the Li-Yb-Sn compound LiYbSn (P-6m2) was studied in SCAN, where its density of states N(E) averaged over approximately E_F ± 0.2 eV equals 0.393 states/eV per atom.